Simulation summary

With DFT-HSE06, we obtain for Ba on Hf's site next to Nb on Hf's site in monoclinic HfO2 (space group P21/c) (charge 0, spin 1/2, about C1 symmetry, nucleus: Ba with 8 O at 2.41 to 3.27 Å, part of the defect, 4.42 Å from the atom with the most spin) (remark: this charge is never the stable one; the isotropic part lacks core polarization) an isotropic ¹³⁷Ba hyperfine coupling a of 84.2 MHz and an anisotropic ¹³⁷Ba hyperfine parameter b (A∥ = a + 2b) of 27.4 MHz.